With HSE06 at r2SCAN's lattice, we obtain for a native oxygen interstitial next to the hydrogen interstitial (O(i)–H(i)) in α-quartz SiO2 [P3_221, #154] (charge -1, C1 symmetry, local vibrational mode: the only one, mainly a stretch of O-H) a harmonic vibrational frequency of 3922 cm^-1.